Simulation summary

Compound	Space group	Method	Remark	Calculated exciton binding energy included in the optical gap [eV]
SrSn3Se4	Pm	the Wannier-Mott model (on r2SCAN's masses and permittivity)	by the Wannier-Mott model	0.01